Calculated properties

hydroxylated monoclinic HfO2(-111), with 2.3 terminal OH and 2.3 bridging OH per nm², Cl atom (bonded to W; accepting an H bond from O; one of 2 alike) of intact adsorbed WCl6, coverage 0.76 per nm² by r²SCAN on r²SCAN+rVV10 geometries (remark: at best metastable, as a reacted form is lower; a bond of the surface opens) => Bader charge of Cl (ground state) -0.45 e